First-principles data

[TASK] an O vacancy with added 2 H near the interface of amorphous HfO2 on amorphous InGa3Zn2O8, 6.3 Å into the amorphous InGa3Zn2O8 from interface 1 (remark: one site in one model; shallow levels aren't counted; the passivant doesn't stay bonded at the defect; a nearby site is lower; a lower state of another sort isn't counted; the defect moves or rebonds away from this site; includes a wider rearrangement of the stack): q(EF = E_VBM), a-InGa₃Zn₂O₈ = 4 e, defect charge state with the Fermi level at the conduction band edge of amorphous InGa₃Zn₂O₈ = 2 e
[TASK] missing O atom with 2 H atoms added, near the boundary of amorphous Al₂O₃ on amorphous InGa₃Zn₂O₈, at a depth of 0.8 Å in amorphous InGa₃Zn₂O₈ from interface 2 (remark: one site in one model; shallow levels aren't counted; the passivant doesn't stay bonded at the defect): q(EF = E_VBM), a-InGa₃Zn₂O₈ = 4 e, defect charge state with the Fermi level at the conduction band edge of amorphous InGa₃Zn₂O₈ = 2 e